First-principles data

* rhombohedral YLuO3 (R32), (11-20)-plane biaxial strain: -1%: PBE strain along the (11-20) plane normal 0.823 %
* rhombohedral CsTe2O6 (R-3m), (11-20)-plane biaxial strain: +1%: PBEsol strain along the (11-20) plane normal -0.553 %
* trigonal Si2GeSn (P3m1), (11-20)-plane biaxial strain: +2.4%: r2SCAN strain along the (11-20) plane normal -1.563 %
* hexagonal NbMo2CN2 (P-6m2), (11-20)-plane biaxial strain: -1%: PBEsol strain along the (11-20) plane normal 0.583 %
* MoRe6Co (P-6m2), +1% biaxial strain in the (11-20) plane: PBEsol strain along the (11-20) plane normal -0.843 %
* trigonal InGa2Al3N6 (P3m1), (11-20)-plane biaxial strain: -2.4%: PBEsol strain along the (11-20) plane normal 1.891 %
* trigonal Sn3Ge3Si2 (P3m1), (11-20)-plane biaxial strain: -1%: PBEsol strain along the (11-20) plane normal 0.688 %
* trigonal TaSi2C3 (P3m1), (11-20)-plane biaxial strain: -0.5%: PBE strain along the (11-20) plane normal 0.247 %
* wurtzite InP, (11-20)-plane biaxial strain: -2%: PBEsol strain along the (11-20) plane normal 1.678 %
* Ti5CN4 (R-3m), -3% biaxial strain in the (11-20) plane: PBEsol strain along the (11-20) plane normal 1.995 %
* 2H-CuGaO2 (P63/mmc), -0.5% biaxial strain in the (11-20) plane: LDA strain along the (11-20) plane normal 0.410 %
* 18H-SiC, (11-20)-plane biaxial strain: -1%: PBEsol strain along the (11-20) plane normal 0.370 %